DFT results

ωB97X-D3(BJ) gives gaseous Ir(iPr-amd)(C2H4)⁻ (doublet, anion of: (N,N'-diisopropylacetamidinato)(ethylene)iridium) a shortest Ir-N distance (center to ligand) of 2.183 Å, a longest Ir-N distance (center to ligand) of 2.189 Å, a Ir-C distance (center to ligand) of 2.052 Å, a C2H4-Ir-N angle of 150 degrees and a N-Ir-N angle of 60 degrees.